Simulation summary

At the DFT-PBE level, monoclinic zirconia (sheared by +1.2% between the [010] and [001] axes) (remark: doubtful: the differences between the cells may be largely numerical noise or rounding) shows a harmonic average of the effective mass of holes over crystal directions of 2.507 m₀.